B1 yttrium monosulfide / DFT-r2SCAN / ρ_calc 4.76 g/cm^3 / E_coh 5.80 eV per atom / Fermi-level density of states 0.448 per eV per atom [expt.: density = 4.83 g/cm³]
Pt5InP (P4/mmm, #123), (001) facet / RPBE / carbon adsorption energy calculated with the RPBE functional 1.91 eV / ΔE_ads(CH3) at the RPBE level 0.15 eV / relative adsorption energy Ead(C) − Ead(CH3) at the RPBE level 1.76 eV
ScAu2Ga (Fm-3m, #225) / DFT-r2SCAN / magnetic moment 0.00 μ_B/atom
Ir2Si (Pnma, #62), (001) facet / DFT-r2SCAN / E_vac − EF 5.05 eV
Cs2SnI2Cl2 (Fmm2, #42) / DFT-HSE06 / calculated band gap 2.12 eV [expt.: Cs2SnI2Cl2 (I4/mmm): optical gap = 2.62 eV (powder, diffuse reflectance)]
diamond NV⁻ colour centre with strain components of (−1.8, −1.8, −1.8)% at a ¹³C concentration of 1.4% / r2SCAN hyperfine tensors / number of nuclear memory qubits per defect 0.538
Tm3Cu4Ge4 (Immm, #71) / DFT-r2SCAN / ρ_calc 9.40 g/cm^3 / E_hull (compound itself excluded from the hull) -36 meV per atom / Fermi-level density of states 0.19 per eV per atom
NaScHfO4 (Pmc21, #26) / DFT-r2SCAN / magnetic moment 0.00 μ_B/atom
ReAlSi (Cmcm, #63) / DFT (LDA) / ρ_calc 10.14 g/cm^3
GdAl (Cmcm, #63) / DFT-r2SCAN / volume 23.9 Å^3/atom
Cu3Au-type ScPt3, (221) facet / r2SCAN+rVV10 / specific surface energy 2.52 J/m^2
AcPd2Al (R-3m, #166) / DFT-r2SCAN / calculated band gap 0.00 eV
ordered Cd0.2Zn0.8Cl2 (C2/m, #12) / G₀W₀@r2SCAN (with r2SCAN's spin-orbit coupling added) / calculated minimum direct band gap (G0W0+SOC) 6.09 eV / calculated ΔEg (direct minus fundamental, SOC-corrected G0W0) 0.00 eV
dicalcium phosphate (CaHPO4) (Cmc21, #36) / DFT-r2SCAN / formation energy -2.48 eV per atom [expt.: CaHPO4 (P-1): formation enthalpy = -435.2 kcal/mol, or -2.696 eV/atom (298 K)]
BaAu2 (P6/mmm, #191) / r2SCAN+rVV10 / magnetic moment 0.00 μ_B/atom
ATO-type SiO2 at 370 K and 4 bar, 20% Xe in Kr / VASP (PBE-TS) / selectivity α 11.6